Calculated properties

At the DFT-PBEsol level, Ca₂SSe in P4/mmm, no. 123 (-1.5% biaxial strain in the (001) plane) shows a volume of 23.2 A^3/atom. At the HISS level, Zr₄RhCu in Cmmm, no. 65 shows a calculated band gap of 0.00 eV. At the DFT-PBEsol level, Li2HgCl3I in P1 shows a Debye characteristic temperature from elastic data of 128.4 K. According to DFT-PBEsol, Ta₄CN₃ in P2/m, no. 10 has a volume of 10.5 A^3/atom.